[DFT-r2SCAN] monoclinic HfO2(-111), starting from the bare surface, with 2 F put in place of O at 0.8 per nm², recoil ejection of HfF2 from the surface, kick along the outward normal to the group HfF2 as a whole with ligands that it shared with its neighbours, which has 5 Hf-O and 3 F-Hf bonds to the surface and whose Hf lies 1.23 Å below the highest atom, 1.31 nm² cell at 0 K: mean d_Hf-O to the surface prior to the kick = 2.11 Å, mean d_F-Hf to the surface prior to the kick = 2.32 Å, mean internal Hf-F bond length of the group before the kick = 2.46 Å, pre-recoil total Bader charge of the fragment = 1.15 e, initial Bader charge of the Hf recoil atom = 2.67 e, mean partial charge from Bader analysis on the hafnium attached to it before momentum transfer = 2.64 e